Relaxed structures from a DFT study of Zr on Au's site at the 1/2⟨110⟩ 60° dislocation in Au (Fm-3m)

They can include metastable forms and reference structures, such as a clean host or a free molecule. Learned potentials proposed many of the starting structures, and made any amorphous part.

The defect in the dipole's cell (Au629Zr), relaxed in PBEsol with the first 426 atoms held:
630
Lattice="43.9403 0 -0.7218 1.2405 28.2963 0.7132 0 0 8.6613" pbc="T T T"
Au 30.898 0.944 -0.379
Au 36.045 0.956 -0.277
Au 27.482 3.318 -0.309
Au 32.586 3.256 -0.284
Au 22.343 3.484 -0.265
Au 42.462 10.467 -0.264
Au 44.093 12.923 -0.321
Au 37.706 3.279 -0.156
Au 29.203 5.614 -0.243
Au 34.266 5.583 -0.192
Au 24.117 5.735 -0.234
Au 30.933 7.942 -0.177
Au 25.957 8.037 -0.189
Au 40.888 8.031 -0.162
Au 37.557 10.347 -0.157
Au 39.202 12.779 -0.186
Au 40.848 15.215 -0.201
Au 42.473 17.647 -0.219
Au 41.219 1.049 -0.068
Au 39.33 5.637 -0.109
Au 35.922 7.942 -0.146
Au 32.637 10.303 -0.128
Au 27.719 10.375 -0.126
Au 29.42 12.727 -0.066
Au 34.316 12.698 -0.105
Au 35.974 15.122 -0.09
Au 37.597 17.567 -0.061
Au 42.842 3.41 -0.025
Au 31.095 15.093 -0.016
Au 32.749 17.485 0.031
Au 39.181 20.022 -0.03
Au 34.386 19.933 0.081
Au 32.21 22.332 0.143
Au 37.485 22.38 0.122
Au 33.931 24.628 0.185
Au 3.418 10.666 0.269
Au 39.146 24.696 0.317
Au 30.442 26.945 0.264
Au 35.608 26.94 0.29
Au 1.867 8.208 0.388
Au 1.799 15.387 0.369
Au 40.818 26.998 0.543
Au 42.774 22.468 0.58
Au 0.494 5.775 0.713
Au 44.384 24.811 0.692
Au 2.457 1.239 0.805
Au 4.097 3.591 0.917
Au 33.466 0.942 1.093
Au 28.332 0.979 1.065
Au 7.662 1.351 1.085
Au 30.035 3.273 1.136
Au 35.143 3.259 1.212
Au 24.919 3.391 1.15
Au 19.751 3.582 1.217
Au 31.735 5.588 1.218
Au 26.666 5.664 1.198
Au 21.545 5.822 1.233
Au 5.761 5.899 1.224
Au 43.357 8.107 1.224
Au 40.011 10.398 1.245
Au 41.647 12.837 1.196
Au 43.294 15.285 1.17
Au 38.634 0.983 1.28
Au 9.334 3.659 1.262
Au 14.542 3.7 1.284
Au 36.798 5.597 1.295
Au 16.305 5.97 1.303
Au 33.429 7.931 1.283
Au 28.44 7.978 1.257
Au 38.409 7.977 1.301
Au 23.492 8.119 1.263
Au 18.646 8.322 1.307
Au 30.175 10.324 1.317
Au 35.1 10.313 1.308
Au 36.76 12.731 1.304
Au 38.409 15.168 1.304
Au 40.026 17.601 1.315
Au 41.597 20.023 1.274
Au 43.805 1.14 1.448
Au 40.27 3.332 1.357
Au 41.872 5.698 1.374
Au 11.007 5.981 1.366
Au 9.122 8.33 1.445
Au 13.89 8.419 1.369
Au 31.869 12.694 1.362
Au 33.537 15.089 1.395
Au 35.174 17.517 1.433
Au 10.721 10.801 1.496
Au 36.775 19.988 1.486
Au 4.005 22.616 1.545
Au 2.067 27.171 1.468
Au 5.866 10.718 1.619
Au 7.485 13.149 1.627
Au 9.132 15.587 1.625
Au 32.012 19.907 1.557
Au 7.477 20.34 1.625
Au 34.857 22.341 1.558
Au 31.326 24.63 1.641
Au 5.604 24.982 1.56
Au 7.237 27.334 1.633
Au 4.296 8.295 1.67
Au 4.246 15.476 1.737
Au 5.88 17.917 1.686
Au 2.531 20.204 1.712
Au 40.108 22.419 1.679
Au 36.535 24.66 1.654
Au 33.023 26.926 1.703
Au 0.971 10.565 1.813
Au 2.598 13.026 1.765
Au 0.98 17.745 1.847
Au 38.207 26.967 1.826
Au 41.772 24.726 1.986
Au 43.414 27.073 2.108
Au 1.488 3.501 2.22
Au 3.093 5.848 2.314
Au 5.052 1.319 2.366
Au 30.898 0.944 2.508
Au 36.045 0.956 2.61
Au 10.262 1.38 2.627
Au 27.482 3.318 2.578
Au 32.586 3.256 2.603
Au 22.343 3.484 2.622
Au 6.723 3.623 2.591
Au 29.203 5.614 2.644
Au 42.462 10.467 2.623
Au 44.093 12.923 2.566
Au 44.024 20.101 2.555
Au 37.706 3.279 2.731
Au 11.938 3.695 2.737
Au 17.148 3.66 2.698
Au 34.266 5.583 2.695
Au 24.117 5.735 2.653
Au 18.942 5.908 2.709
Au 30.933 7.942 2.711
Au 35.922 7.942 2.741
Au 25.957 8.037 2.698
Au 40.888 8.031 2.725
Au 21.054 8.219 2.725
Au 37.557 10.347 2.73
Au 39.202 12.779 2.701
Au 40.848 15.215 2.687
Au 42.473 17.647 2.668
Au 41.219 1.049 2.819
Au 39.33 5.637 2.779
Au 8.383 5.939 2.796
Au 13.651 5.997 2.784
Au 11.514 8.386 2.846
Au 16.263 8.397 2.781
Au 32.637 10.303 2.759
Au 27.719 10.375 2.761
Au 29.42 12.727 2.821
Au 34.316 12.698 2.782
Au 35.974 15.122 2.797
Au 37.597 17.567 2.826
Au 42.842 3.41 2.863
Au 13.146 10.839 2.897
Au 31.095 15.093 2.871
Au 32.749 17.485 2.918
Au 39.181 20.022 2.857
Au 1.439 22.538 2.922
Au 3.031 24.902 2.941
Au 6.713 8.3 2.967
Au 8.297 10.752 2.992
Au 9.92 13.196 3.019
Au 34.386 19.933 2.969
Au 32.21 22.332 3.03
Au 37.485 22.38 3.009
Au 6.548 22.679 3.028
Au 4.653 27.264 2.984
Au 5.044 13.1 3.134
Au 6.69 15.538 3.118
Au 8.333 17.971 3.086
Au 4.998 20.283 3.091
Au 33.931 24.628 3.072
Au 8.168 25.039 3.072
Au 3.418 10.666 3.156
Au 3.428 17.845 3.199
Au 39.146 24.696 3.204
Au 30.442 26.945 3.151
Au 35.608 26.94 3.177
Au 9.827 27.364 3.191
Au 1.867 8.208 3.275
Au 1.799 15.387 3.256
Au 40.818 26.998 3.43
Au 42.774 22.468 3.467
Au 0.494 5.775 3.6
Au 44.384 24.811 3.579
Au 2.457 1.239 3.692
Au 4.097 3.591 3.804
Au 33.466 0.942 3.98
Au 28.332 0.979 3.952
Au 7.662 1.351 3.972
Au 30.035 3.273 4.023
Au 24.919 3.391 4.037
Au 35.143 3.259 4.099
Au 19.751 3.582 4.104
Au 9.334 3.659 4.149
Au 31.735 5.588 4.105
Au 26.666 5.664 4.085
Au 21.545 5.822 4.12
Au 5.761 5.899 4.111
Au 28.44 7.978 4.144
Au 43.357 8.107 4.111
Au 40.011 10.398 4.132
Au 41.647 12.837 4.083
Au 43.294 15.285 4.057
Au 38.634 0.983 4.167
Au 40.27 3.332 4.244
Au 14.542 3.7 4.171
Au 36.798 5.597 4.182
Au 16.305 5.97 4.191
Au 33.429 7.931 4.17
Au 38.409 7.977 4.188
Au 23.492 8.119 4.15
Au 18.646 8.322 4.194
Au 30.175 10.324 4.204
Au 35.1 10.313 4.195
Au 31.869 12.694 4.249
Au 36.76 12.731 4.191
Au 38.409 15.168 4.191
Au 40.026 17.601 4.202
Au 41.597 20.023 4.161
Au 43.805 1.14 4.335
Au 41.872 5.698 4.261
Au 11.007 5.981 4.253
Au 9.122 8.33 4.332
Au 13.89 8.419 4.257
Au 33.537 15.089 4.282
Au 35.174 17.517 4.32
Au 10.721 10.801 4.383
Au 32.012 19.907 4.444
Au 36.775 19.988 4.373
Au 34.857 22.341 4.445
Au 4.005 22.616 4.433
Au 5.604 24.982 4.447
Au 2.067 27.171 4.355
Au 5.866 10.718 4.506
Au 7.485 13.149 4.514
Au 9.132 15.587 4.512
Au 7.477 20.34 4.512
Au 31.326 24.63 4.528
Au 36.535 24.66 4.541
Au 7.237 27.334 4.52
Au 4.296 8.295 4.557
Au 4.246 15.476 4.624
Au 5.88 17.917 4.573
Au 2.531 20.204 4.599
Au 40.108 22.419 4.566
Au 33.023 26.926 4.59
Au 0.971 10.565 4.7
Au 2.598 13.026 4.652
Au 0.98 17.745 4.734
Au 38.207 26.968 4.713
Au 41.772 24.726 4.873
Au 43.414 27.073 4.996
Au 1.488 3.501 5.107
Au 3.093 5.848 5.201
Au 5.052 1.319 5.253
Au 30.898 0.944 5.395
Au 44.024 20.101 5.442
Au 36.045 0.956 5.497
Au 10.262 1.38 5.514
Au 27.482 3.318 5.465
Au 32.586 3.256 5.49
Au 22.343 3.484 5.51
Au 6.723 3.623 5.478
Au 29.203 5.614 5.531
Au 24.117 5.735 5.54
Au 42.462 10.467 5.51
Au 44.093 12.923 5.453
Au 37.706 3.279 5.618
Au 11.938 3.695 5.624
Au 17.148 3.66 5.586
Au 34.266 5.583 5.582
Au 18.942 5.908 5.596
Au 30.933 7.942 5.598
Au 35.922 7.942 5.628
Au 25.957 8.037 5.586
Au 40.888 8.031 5.612
Au 21.054 8.219 5.612
Au 32.637 10.303 5.647
Au 37.557 10.347 5.617
Au 27.719 10.375 5.648
Au 39.202 12.779 5.588
Au 40.848 15.215 5.574
Au 42.473 17.647 5.555
Au 41.219 1.049 5.706
Au 39.33 5.637 5.666
Au 8.383 5.94 5.683
Au 13.651 5.997 5.671
Au 11.514 8.386 5.733
Au 16.263 8.397 5.668
Au 29.42 12.727 5.709
Au 34.316 12.698 5.669
Au 35.974 15.122 5.685
Au 37.597 17.567 5.713
Au 39.181 20.022 5.744
Au 42.842 3.41 5.75
Au 13.145 10.839 5.784
Au 31.095 15.093 5.758
Au 32.749 17.485 5.805
Au 1.439 22.538 5.809
Au 3.031 24.902 5.828
Au 6.713 8.3 5.855
Au 8.297 10.752 5.879
Au 9.92 13.196 5.906
Au 34.386 19.933 5.856
Au 32.21 22.332 5.917
Au 37.485 22.38 5.896
Au 6.548 22.679 5.916
Au 4.653 27.264 5.871
Au 3.418 10.666 6.043
Au 5.044 13.1 6.021
Au 6.69 15.538 6.005
Au 8.333 17.971 5.973
Au 4.998 20.283 5.978
Au 33.931 24.628 5.959
Au 8.168 25.039 5.959
Au 30.442 26.945 6.038
Au 1.799 15.387 6.143
Au 3.428 17.845 6.086
Au 39.146 24.696 6.091
Au 35.608 26.94 6.064
Au 9.827 27.364 6.078
Au 1.867 8.208 6.162
Au 40.818 26.998 6.317
Au 42.774 22.468 6.354
Au 0.494 5.775 6.487
Au 44.384 24.811 6.466
Au 2.457 1.239 6.579
Au 4.097 3.591 6.692
Au 28.332 0.979 6.839
Au 33.466 0.942 6.867
Au 7.662 1.351 6.859
Au 30.035 3.273 6.91
Au 24.919 3.391 6.925
Au 43.294 15.285 6.944
Au 35.143 3.259 6.987
Au 19.751 3.582 6.991
Au 9.334 3.659 7.037
Au 31.735 5.588 6.992
Au 26.666 5.664 6.973
Au 21.545 5.822 7.007
Au 5.761 5.899 6.998
Au 28.44 7.978 7.031
Au 23.492 8.119 7.038
Au 43.357 8.107 6.999
Au 40.011 10.398 7.019
Au 41.647 12.837 6.971
Au 41.597 20.023 7.048
Au 38.634 0.983 7.053
Au 40.27 3.332 7.131
Au 14.542 3.7 7.058
Au 36.798 5.597 7.069
Au 41.872 5.698 7.149
Au 11.007 5.981 7.14
Au 16.305 5.97 7.078
Au 33.429 7.931 7.057
Au 38.409 7.977 7.075
Au 18.646 8.322 7.081
Au 13.89 8.419 7.144
Au 30.175 10.324 7.091
Au 35.1 10.313 7.083
Au 31.869 12.694 7.136
Au 36.76 12.731 7.079
Au 38.409 15.168 7.079
Au 40.026 17.601 7.09
Au 43.805 1.14 7.223
Au 9.122 8.33 7.219
Au 33.537 15.089 7.17
Au 35.174 17.517 7.208
Au 2.067 27.171 7.242
Au 10.721 10.801 7.27
Au 32.012 19.907 7.332
Au 36.775 19.988 7.26
Au 34.857 22.341 7.333
Au 4.005 22.616 7.32
Au 5.604 24.982 7.334
Au 4.296 8.295 7.444
Au 5.866 10.718 7.393
Au 7.485 13.149 7.402
Au 9.132 15.587 7.399
Au 7.477 20.34 7.399
Au 31.326 24.63 7.415
Au 36.535 24.66 7.429
Au 7.237 27.334 7.407
Au 2.598 13.026 7.539
Au 4.246 15.476 7.511
Au 5.88 17.917 7.461
Au 2.531 20.204 7.486
Au 40.108 22.419 7.454
Au 33.023 26.926 7.478
Au 0.971 10.565 7.586
Au 0.98 17.745 7.621
Au 38.207 26.967 7.601
Au 41.772 24.726 7.76
Au 43.414 27.073 7.883
Au 1.488 3.502 7.994
Au 5.052 1.319 8.14
Au 3.093 5.848 8.088
Au 44.024 20.101 8.33
Au 10.262 1.38 8.401
Au 6.723 3.623 8.365
Au 11.938 3.695 8.511
Au 17.148 3.66 8.472
Au 18.942 5.908 8.483
Au 21.054 8.219 8.499
Au 8.383 5.939 8.569
Au 13.651 5.997 8.558
Au 11.514 8.386 8.62
Au 16.263 8.397 8.555
Au 6.713 8.3 8.741
Au 13.146 10.839 8.671
Au 1.439 22.538 8.695
Au 3.031 24.902 8.715
Au 8.297 10.752 8.766
Au 9.92 13.196 8.793
Au 6.548 22.679 8.802
Au 8.168 25.039 8.846
Au 4.653 27.264 8.757
Au 5.044 13.1 8.908
Au 6.69 15.538 8.892
Au 8.333 17.971 8.86
Au 4.998 20.283 8.865
Au 3.428 17.845 8.973
Au 9.827 27.364 8.965
Au 25.766 1.053 -0.358
Au 20.598 1.246 -0.285
Au 24.542 12.892 -0.035
Au 26.216 15.232 0.035
Au 21.353 15.448 0.074
Au 27.9 17.572 0.098
Au 23.065 17.777 0.143
Au 29.639 19.94 0.146
Au 24.844 20.129 0.202
Zr 19.926 20.289 0.22
Au 26.925 22.436 0.219
Au 28.718 24.68 0.229
Au 21.738 22.591 0.274
Au 23.531 24.865 0.305
Au 25.279 27.106 0.326
Au 20.109 27.295 0.398
Au 23.182 1.143 1.118
Au 18.012 1.337 1.193
Au 12.846 1.401 1.217
Au 25.276 10.453 1.324
Au 20.419 10.667 1.358
Au 15.573 10.83 1.417
Au 26.977 12.797 1.392
Au 22.11 13.002 1.427
Au 12.357 13.235 1.534
Au 17.24 13.195 1.471
Au 28.653 15.142 1.455
Au 23.786 15.336 1.502
Au 18.917 15.543 1.532
Au 30.323 17.501 1.51
Au 14.023 15.635 1.564
Au 25.482 17.678 1.57
Au 20.624 17.884 1.605
Au 10.787 18.008 1.617
Au 15.713 18.008 1.605
Au 27.256 20.024 1.619
Au 12.452 20.393 1.638
Au 29.556 22.368 1.624
Au 9.079 22.724 1.625
Au 22.395 20.216 1.663
Au 17.443 20.358 1.66
Au 24.325 22.522 1.692
Au 14.137 22.74 1.704
Au 19.209 22.659 1.715
Au 26.116 24.763 1.711
Au 10.731 25.064 1.705
Au 27.858 27.007 1.733
Au 20.95 24.95 1.774
Au 15.838 25.063 1.786
Au 22.687 27.2 1.808
Au 12.406 27.382 1.825
Au 17.54 27.358 1.858
Au 25.763 1.049 2.529
Au 20.599 1.246 2.601
Au 15.426 1.396 2.655
Au 22.844 10.553 2.779
Au 17.997 10.769 2.829
Au 24.543 12.891 2.852
Au 19.677 13.109 2.892
Au 14.797 13.238 2.942
Au 26.218 15.23 2.922
Au 21.359 15.429 2.969
Au 11.575 15.624 3.032
Au 16.471 15.607 2.99
Au 27.902 17.572 2.986
Au 23.058 17.784 3.035
Au 29.647 19.94 3.027
Au 13.249 18.021 3.05
Au 18.166 17.954 3.058
Au 24.861 20.128 3.095
Au 19.932 20.298 3.094
Au 9.956 20.378 3.066
Au 14.932 20.389 3.104
Au 26.925 22.435 3.105
Au 11.609 22.741 3.112
Au 28.719 24.68 3.116
Au 21.767 22.614 3.17
Au 16.669 22.722 3.163
Au 23.528 24.862 3.192
Au 18.385 25.032 3.236
Au 13.286 25.071 3.203
Au 25.272 27.1 3.214
Au 20.109 27.296 3.283
Au 14.973 27.387 3.299
Au 23.183 1.144 4.006
Au 18.014 1.335 4.081
Au 12.846 1.403 4.105
Au 25.275 10.453 4.211
Au 20.418 10.666 4.245
Au 15.571 10.831 4.304
Au 26.978 12.795 4.279
Au 22.115 12.985 4.317
Au 28.655 15.142 4.342
Au 12.356 13.234 4.42
Au 17.239 13.195 4.359
Au 23.788 15.337 4.388
Au 18.921 15.538 4.42
Au 30.325 17.503 4.397
Au 14.023 15.633 4.451
Au 25.481 17.68 4.455
Au 20.623 17.886 4.488
Au 10.789 18.007 4.505
Au 15.707 18.011 4.493
Au 27.28 20.025 4.506
Au 22.408 20.221 4.549
Au 12.431 20.394 4.526
Au 17.44 20.361 4.548
Au 29.557 22.365 4.511
Au 9.078 22.723 4.512
Au 24.333 22.521 4.581
Au 14.139 22.741 4.59
Au 19.206 22.68 4.607
Au 26.119 24.764 4.598
Au 10.729 25.064 4.592
Au 27.859 27.007 4.62
Au 20.947 24.958 4.663
Au 15.837 25.064 4.671
Au 22.688 27.202 4.696
Au 12.405 27.383 4.712
Au 17.53 27.38 4.743
Au 25.763 1.05 5.415
Au 20.599 1.247 5.489
Au 15.427 1.393 5.55
Au 22.845 10.549 5.671
Au 17.996 10.769 5.716
Au 24.542 12.893 5.739
Au 19.678 13.109 5.78
Au 14.798 13.237 5.83
Au 26.219 15.231 5.809
Au 21.358 15.442 5.845
Au 11.575 15.623 5.919
Au 16.472 15.608 5.877
Au 27.901 17.574 5.871
Au 23.057 17.788 5.919
Au 13.249 18.022 5.939
Au 18.167 17.954 5.925
Au 29.648 19.941 5.925
Au 24.862 20.128 5.967
Au 19.93 20.309 6.009
Au 9.956 20.378 5.961
Au 14.933 20.389 5.976
Au 26.926 22.436 5.993
Au 21.768 22.615 6.036
Au 11.609 22.742 5.999
Au 16.67 22.725 6.048
Au 28.72 24.679 6.003
Au 23.529 24.863 6.079
Au 18.383 25.041 6.11
Au 13.287 25.071 6.09
Au 25.273 27.1 6.1
Au 20.11 27.295 6.173
Au 14.972 27.388 6.186
Au 23.183 1.142 6.893
Au 18.012 1.336 6.968
Au 12.847 1.401 6.992
Au 25.276 10.454 7.098
Au 20.42 10.666 7.132
Au 15.573 10.831 7.19
Au 26.977 12.797 7.167
Au 22.11 13.004 7.201
Au 17.239 13.196 7.246
Au 28.653 15.142 7.229
Au 12.356 13.235 7.307
Au 23.786 15.338 7.273
Au 18.917 15.544 7.309
Au 14.023 15.635 7.338
Au 30.323 17.502 7.284
Au 25.482 17.679 7.341
Au 20.62 17.899 7.376
Au 10.787 18.007 7.392
Au 15.714 18.009 7.381
Au 27.256 20.024 7.394
Au 22.4 20.224 7.437
Au 12.453 20.393 7.413
Au 17.445 20.362 7.433
Au 29.556 22.367 7.4
Au 9.079 22.724 7.399
Au 24.326 22.522 7.47
Au 14.138 22.74 7.474
Au 19.206 22.673 7.494
Au 26.117 24.763 7.485
Au 10.731 25.064 7.479
Au 27.858 27.007 7.507
Au 20.951 24.951 7.551
Au 15.837 25.064 7.557
Au 22.687 27.2 7.584
Au 12.406 27.382 7.599
Au 17.54 27.358 7.632
Au 15.429 1.387 8.433
Au 22.843 10.556 8.555
Au 17.997 10.769 8.602
Au 19.677 13.11 8.665
Au 14.793 13.231 8.717
Au 11.575 15.623 8.807
Au 16.467 15.6 8.764
Au 13.249 18.021 8.825
Au 18.179 17.972 8.823
Au 9.963 20.379 8.843
Au 14.948 20.386 8.871
Au 11.61 22.742 8.886
Au 16.655 22.73 8.937
Au 18.392 25.02 9.005
Au 13.289 25.07 8.977
Au 14.973 27.387 9.074

The defect in the perfect supercell (Au242Zr), relaxed in PBEsol with the first 39 atoms held:
243
Lattice="22.5026 0 1.4436 12.5015 21.2157 1.4436 0 0 8.6613" pbc="T T T"
Au 7.501 7.072 1.444
Au 9.168 9.429 1.444
Au 8.334 4.715 2.887
Au 10.001 7.072 2.887
Au 6.667 9.429 2.887
Au 11.668 9.429 2.887
Au 18.336 11.787 2.887
Au 23.336 11.787 2.887
Au 20.002 14.144 2.887
Au 21.669 16.501 2.887
Au 7.501 7.072 4.331
Au 9.168 9.429 4.331
Au 20.836 11.787 4.331
Au 25.836 11.787 4.331
Au 22.503 14.144 4.331
Au 8.334 4.715 5.774
Au 10.001 7.072 5.774
Au 6.667 9.429 5.774
Au 11.668 9.429 5.774
Au 18.336 11.787 5.774
Au 23.336 11.787 5.774
Au 20.002 14.144 5.774
Au 21.669 16.501 5.774
Au 7.501 7.072 7.218
Au 9.168 9.429 7.218
Au 20.836 11.787 7.218
Au 25.836 11.787 7.218
Au 22.503 14.144 7.218
Au 8.334 4.715 8.661
Au 10.001 7.072 8.661
Au 6.667 9.429 8.661
Au 11.668 9.429 8.661
Au 18.336 11.787 8.661
Au 23.336 11.787 8.661
Au 20.002 14.144 8.661
Au 21.669 16.501 8.661
Au 20.836 11.787 10.105
Au 25.836 11.787 10.105
Au 22.503 14.144 10.105
Au 7.506 0.001 1.436
Au 12.5 0.001 1.444
Au 17.512 0 1.44
Au 4.173 2.357 1.441
Au 9.168 2.358 1.444
Au 14.164 2.357 1.443
Au 19.176 2.356 1.443
Au 5.835 4.714 1.444
Au 10.834 4.713 1.442
Au 15.834 4.718 1.444
Au 12.501 7.071 1.443
Au 17.503 7.074 1.442
Au 14.169 9.428 1.442
Au 10.835 11.785 1.442
Au 15.835 11.789 1.442
Au 12.502 14.145 1.443
Au 14.169 16.5 1.447
Au 12.498 21.211 1.443
Au 2.518 -0.001 1.452
Au 5.027 0 2.889
Au 9.992 0.001 2.882
Au 14.986 0.003 2.891
Au 20.011 0 2.872
Au 1.677 2.353 2.887
Au 6.666 2.357 2.887
Au 11.666 2.357 2.887
Au 16.666 2.361 2.883
Au 21.678 2.365 2.898
Au 3.334 4.713 2.887
Au 13.333 4.713 2.886
Au 18.331 4.733 2.893
Au 23.339 4.715 2.886
Au 5.002 7.071 2.887
Au 14.999 7.074 2.886
Au 20.003 7.077 2.886
Au 25.005 7.073 2.887
Au 16.667 9.435 2.883
Au 21.671 9.431 2.887
Au 26.671 9.431 2.887
Au 8.335 11.786 2.887
Au 13.337 11.782 2.882
Au 28.338 11.788 2.889
Au 10.002 14.14 2.887
Au 15.005 14.142 2.887
Au 25.002 14.147 2.888
Au 30.003 14.144 2.888
Au 11.675 16.485 2.896
Au 16.67 16.503 2.889
Au 26.668 16.505 2.888
Au 31.67 16.498 2.887
Au 13.338 18.857 2.889
Au 18.338 18.86 2.89
Au 23.334 18.859 2.887
Au 28.337 18.861 2.885
Au 33.33 18.859 2.89
Au 2.516 -0.002 4.327
Au 7.51 0 4.336
Au 12.475 0.001 4.328
Au 17.497 0.006 4.324
Au 4.168 2.356 4.333
Au 9.165 2.357 4.33
Au 14.168 2.356 4.329
Au 19.163 2.365 4.328
Au 5.835 4.713 4.33
Au 10.832 4.714 4.33
Au 15.833 4.717 4.328
Au 20.832 4.721 4.33
Au 12.5 7.071 4.33
Au 17.494 7.093 4.33
Au 22.504 7.072 4.331
Au 14.168 9.431 4.33
Au 19.169 9.432 4.331
Au 24.171 9.429 4.331
Au 10.835 11.784 4.33
Au 15.836 11.786 4.331
Au 12.51 14.123 4.331
Au 17.503 14.145 4.331
Au 27.502 14.146 4.331
Au 14.171 16.499 4.332
Au 19.171 16.502 4.331
Au 24.169 16.503 4.331
Au 29.169 16.503 4.33
Au 15.835 18.86 4.333
Au 20.838 18.859 4.331
Au 25.835 18.861 4.328
Au 30.83 18.852 4.344
Au 12.507 21.21 4.337
Au 5.002 0 5.774
Au 9.997 0 5.781
Au 14.984 0.002 5.765
Au 19.994 0.001 5.789
Au 1.667 2.356 5.776
Au 6.669 2.357 5.775
Au 11.666 2.357 5.771
Au 16.666 2.359 5.772
Au 21.677 2.365 5.761
Au 3.336 4.712 5.774
Au 13.334 4.714 5.771
Au 18.329 4.732 5.765
Au 23.337 4.714 5.774
Au 5.001 7.071 5.774
Au 14.999 7.074 5.774
Au 20.002 7.076 5.774
Au 25.004 7.07 5.774
Au 16.667 9.434 5.778
Au 21.67 9.43 5.774
Au 26.67 9.428 5.774
Au 8.334 11.786 5.774
Au 13.337 11.781 5.778
Au 28.336 11.787 5.774
Au 10.001 14.139 5.775
Au 15.005 14.142 5.774
Au 25.002 14.145 5.774
Au 30.002 14.145 5.774
Au 11.673 16.483 5.768
Au 16.671 16.503 5.775
Au 26.67 16.503 5.774
Au 31.675 16.496 5.774
Au 13.338 18.856 5.778
Au 18.338 18.859 5.774
Au 23.337 18.859 5.774
Au 28.327 18.864 5.774
Au 33.344 18.852 5.776
Au 2.499 0 7.219
Au 7.496 0 7.221
Au 12.504 0.001 7.216
Au 17.506 0.005 7.218
Au 22.493 0.001 7.22
Au 4.171 2.356 7.217
Au 9.169 2.357 7.217
Au 14.163 2.357 7.213
Au 19.176 2.358 7.214
Au 5.834 4.713 7.218
Au 10.835 4.713 7.216
Au 15.834 4.717 7.214
Au 20.837 4.718 7.218
Au 12.5 7.071 7.217
Au 17.502 7.071 7.218
Au 22.505 7.073 7.217
Au 14.169 9.427 7.219
Au 19.169 9.431 7.219
Au 24.17 9.43 7.217
Au 10.834 11.784 7.218
Au 15.835 11.788 7.219
Au 12.501 14.142 7.219
Au 17.502 14.146 7.218
Au 27.502 14.145 7.218
Au 14.169 16.498 7.217
Au 19.169 16.503 7.218
Au 24.168 16.503 7.218
Au 29.168 16.502 7.219
Au 15.84 18.859 7.218
Au 20.836 18.858 7.217
Au 25.831 18.86 7.22
Au 30.828 18.852 7.207
Au 4.998 0 8.663
Au 10.006 0.001 8.658
Au 15.003 0.001 8.66
Zr 20.003 0.001 8.661
Au 1.671 2.357 8.661
Au 6.673 2.357 8.66
Au 11.666 2.358 8.661
Au 16.657 2.369 8.659
Au 21.668 2.355 8.664
Au 3.335 4.714 8.661
Au 13.335 4.713 8.66
Au 18.337 4.715 8.661
Au 23.348 4.729 8.661
Au 5.002 7.071 8.661
Au 15.001 7.071 8.661
Au 20.004 7.076 8.661
Au 25.013 7.084 8.661
Au 16.669 9.429 8.661
Au 21.671 9.431 8.661
Au 26.676 9.438 8.662
Au 8.335 11.786 8.662
Au 13.334 11.787 8.661
Au 28.341 11.792 8.661
Au 10 14.141 8.661
Au 15.003 14.146 8.661
Au 25.002 14.147 8.661
Au 30.005 14.146 8.661
Au 11.667 16.502 8.661
Au 16.669 16.503 8.662
Au 26.669 16.504 8.661
Au 31.669 16.5 8.662
Au 13.347 18.848 8.663
Au 18.337 18.859 8.662
Au 23.331 18.859 8.662
Au 28.333 18.86 8.661
Au 33.331 18.861 8.661
Au 20.838 4.717 10.103
Au 22.503 7.072 10.104
Au 19.17 9.432 10.104
Au 24.169 9.428 10.105
Au 17.503 14.145 10.105
Au 27.495 14.136 10.105
Au 19.168 16.503 10.106
Au 24.169 16.504 10.104
Au 29.159 16.489 10.105
Au 15.841 18.86 10.109
Au 20.834 18.859 10.106
Au 25.833 18.861 10.105
Au 30.839 18.862 10.102
